crystal  symmetry  case  theory  remark  most positive thermodynamically stable charge state [e]  lowest thermodynamically stable charge state [e]
ZrHfO<sub>4</sub>  P-1  point defect Sc<sub>Hf</sub>, alloy with an ordered atomic arrangement  DD-RSH-CAM  a further charge may be stable; this method missed its lab check  1  -1